DFT results

Within PET-MAD-S 1.6 (machine-learned potential), In4Au3P7 (R3m) is found to have an enthalpy of formation of -0.05 eV per atom.

Within DFT-LDA, rubidium iron molybdate (P-3m1, no. 164) (uniaxially strained by +3% along [1-100]) is found to have a mean atomic volume of 15.6 A^3/atom.